DFT results

1. Y₂Ag₇Al₃ (P2/m): r²SCAN N(E_F) 0.38 per eV per atom
2. CsReCl₆ (R3̄): r²SCAN+rVV10 magnetization M 0.25 μB per atom
3. Pt8Zn2Ge (C2/m): HSE06 computed energy band gap 0.00 eV
4. BaMn2Se3 (Cmcm): r²SCAN+rVV10 pressure coefficient of the band gap dE_g/dP -71.4 meV/GPa, computed volumetric deformation potential of the energy gap 3.40 eV, computed rate of change of the minimum vertical gap with the natural logarithm of volume 3.79 eV, log-log slope of magnetic moment versus volume 0.17, inverse volume compressibility 47.6 GPa